WC run on WIr3 (Pm-3m), (111) facet, 6.7 Å film (remark: doubtful: it includes the strain energy of another functional's geometry) finished: surface energy = 2.73 J/m2
HISS run on Ta3W5 (P4/mmm), (110) facet, 9.0 Å film (remark: doubtful: it includes the strain energy of another functional's geometry) finished: surface energy = 3.63 J/m2
HISS run on Ag8In3 (C2/m), (110) facet, 7.4 Å film (remark: doubtful: it includes the strain energy of another functional's geometry) finished: surface energy = 0.83 J/m2
DFT-r2SCAN run on lithium indium selenide (R-3m), (10-10) facet, 9.0 Å film (remark: doubtful: it includes the strain energy of another functional's geometry) finished: surface energy = 0.89 J/m2
vdW-DF run on VMnCoSi (F-43m), (110) surface, 4.0 Å film (remark: doubtful: it includes the strain energy of another functional's geometry) finished: surface energy = 2.06 J/m2
DFT-r2SCAN run on HfCuGeSi (P4/nmm), (101) facet, 10.3 Å film finished: surface energy = 1.79 J/m2
DFT-HSE06 run on NbWMo4 (Cmm2), (010) surface, 6.7 Å film (remark: doubtful: it includes the strain energy of another functional's geometry) finished: surface energy = 3.33 J/m2
DFT-HSE06 run on Mn2FePdNi2 (P4mm), (110) facet, 3.9 Å film (remark: doubtful: it includes the strain energy of another functional's geometry) finished: surface energy = 1.59 J/m2
SevenNet-l3i5 (machine-learned potential) run on Ca3Mg4 (I4/mmm), (101) facet, 11.1 Å film finished: surface energy = 0.45 J/m2
r²SCAN+SOC run on Hf4CN3 (P-3m1), (10-10) facet, 13.6 Å film (remark: doubtful: it includes the strain energy of another functional's geometry) finished: surface energy = 2.42 J/m2
DFT-PBEsol run on In2BSb3 (I-4m2), (100) facet, 4.2 Å film finished: surface energy = 0.40 J/m2
r²SCAN+SOC run on ZrCoGe (P4/nmm), (001) surface, 6.4 Å film (remark: doubtful: it includes the strain energy of another functional's geometry) finished: surface energy = 1.32 J/m2
DFT-r2SCAN run on ZrRuRhGa (F-43m), (110) facet, 11.0 Å film finished: surface energy = 2.14 J/m2
MACE-MPA-0 (machine-learned potential) run on Lu2BiO2 (I4/mmm), (101) facet, 10.9 Å film finished: surface energy = 0.70 J/m2
DFT-r2SCAN run on potassium pentaselenide (C2/m), (110) facet, 12.3 Å film finished: surface energy = 0.17 J/m2
DFT-HSE06 run on Cs2SnHg2Te4 (C2/m), (010) facet, 9.4 Å film finished: surface energy = 0.15 J/m2
DFT-r2SCAN run on ScNi2Ge2 (I4/mmm), (100) facet, 7.7 Å film finished: surface energy = 1.69 J/m2
DFT-r2SCAN run on Ta2RuNiSn2 (I-42d), (110) facet, 6.4 Å film finished: surface energy = 2.17 J/m2
DFT-HSE06 run on Cu2HfSe2Te (C2/m), (110) facet, 11.5 Å film finished: surface energy = 0.48 J/m2
mBEEF run on HfNbMn2 (Fm-3m), (110) facet, 4.3 Å film (remark: doubtful: it includes the strain energy of another functional's geometry) finished: surface energy = 2.00 J/m2
r²SCAN+rVV10 run on K3CrH6 (Fm-3m), (110) facet, 5.9 Å film (remark: doubtful: it includes the strain energy of another functional's geometry) finished: surface energy = 0.41 J/m2
DFT-HSE06 run on Sc2FeAg (P4/mmm), (110) facet, 6.6 Å film (remark: doubtful: it includes the strain energy of another functional's geometry) finished: surface energy = 1.76 J/m2
DFT-HSE06 run on V4AuAlC2 (P-6m2), (11-20) facet, 7.2 Å film (remark: doubtful: it includes the strain energy of another functional's geometry) finished: surface energy = 2.85 J/m2
SevenNet-0 (machine-learned potential) run on Hf3Zr6N (Cmc21), (010) surface, 8.4 Å film finished: surface energy = 1.20 J/m2